First-principles data

We ran LAK on r2SCAN geometries on a Zn atom (bonded to 4 O; 3.96 Å from the defect) at an O vacancy holding two H (charge +2; as one H on metal and a hydroxyl; the missing O was bonded to 2 In and 2 Zn; nearest metals Zn at 1.9 Å, Zn at 2.0 Å, In at 2.3 Å, In at 2.7 Å and Ga at 3.5 Å) in low-density a-InGaZnO4 model with ρ = 5.24 g·cm⁻³ (remark: such values missed their lab check; a learned potential made the glass) and found that its C_Q(⁶⁷Zn) is 28.9 MHz.